Computed values

formula & space group & functional & result \\
\hline
hexagonal La3Co13B2 & No. 191 & r²SCAN & average Bader charge of La 1.37 e; average Bader charge of Co -0.24 e; average Bader charge of B -0.52 e \\
cubic Pr3InO & No. 221 & r²SCAN & nearest-neighbour bond length d(Pr–O) 2.51 angstrom; nearest-neighbour bond length d(Pr–In) 3.55 angstrom \\